* 4H-silicon carbide, Si-site Rh, 4H polytype, charge -1, spin 1, on the hexagonal site of Si, about Cs symmetry, nucleus: Si with 4 C at 1.84 to 1.90 Å, 3.1 Å from the atom with the most spin, mean of 2 alike: HSE06 (remark: the ground state is unsure; the isotropic part lacks core polarization) ²⁹Si HFC A_xx (principal value of smallest magnitude) -10.3 MHz, intermediate-magnitude principal value of the ²⁹Si hyperfine tensor -10.6 MHz, largest-magnitude principal component of A(²⁹Si) -12.2 MHz
* zinc-blende SiGe, Si-site Ga neighboring Si-site Ga, an ordered alloy, charge -1, spin 1/2, about C2v symmetry, nucleus: Si with 4 Ge at 2.40 Å, 6.05 Å from the atom with the most spin, mean of 2 alike: HSE06 (remark: the cell is far too small for this state; the isotropic part lacks core polarization) ²⁹Si HFC A_xx (principal value of smallest magnitude) -0.36 MHz, intermediate-magnitude principal value of the ²⁹Si hyperfine tensor -0.78 MHz, largest-magnitude principal component of A(²⁹Si) -11.4 MHz
* diamond cubic silicon, S substitutional neighboring an interstitial F atom, charge 0, spin 1/2, about Cs symmetry, nucleus: Si with 1 F at 1.62 Å and 3 Si at 2.32 to 2.33 Å, 4.42 Å from the atom with the most spin: HSE06 (remark: probably depends on the cell's size; sensitive to the k-mesh; the isotropic part lacks core polarization) ²⁹Si HFC A_xx (principal value of smallest magnitude) -17.0 MHz, intermediate-magnitude principal value of the ²⁹Si hyperfine tensor -17.1 MHz, largest-magnitude principal component of A(²⁹Si) -21.8 MHz
* α-quartz SiO2 [P3221], Zr on Si's site next to interstitial F, charge 0, spin 1/2, about C1 symmetry, nucleus: Si with 4 O at 1.61 Å, 3.32 Å from the atom with the most spin: HSE06 (remark: the isotropic part lacks core polarization) ²⁹Si HFC A_xx (principal value of smallest magnitude) 1.39 MHz, intermediate-magnitude principal value of the ²⁹Si hyperfine tensor 2.37 MHz, largest-magnitude principal component of A(²⁹Si) 2.48 MHz